formula	symmetry	case	functional	remark	work function [eV]
HfSe₂	-	I incorporated on the Se sublattice (ISe) in a sheet, under -0.8% of biaxial strain in its plane, 1 in 24	DFT-PBE	doubtful	4.93
(110)-oriented RuCuAl surface	#216	6.0 Å film	DFT-r2SCAN	-	4.54
(110)-oriented PdNiSi₂ surface	#25	4.6 Å film	DFT-PBEsol	-	4.92
(100)-oriented TiTaSi₂ surface	#71	5.4 Å film	DFT-PBE	-	4.15
Ti4HgPbC2	P-6m2	(11-20) surface, 4.7 Å film	DFT-PBEsol	-	3.63
(010)-oriented TiW₄ surface	#69	9.0 Å film	DFT-PBEsol	-	4.87
LiMoC2	R-3m	(11-20) surface, 9.2 Å film	r2SCAN+rVV10	-	4.66
(001)-oriented FeAs₄ surface	#15	20.7 Å film	DFT-r2SCAN	doubtful	4.97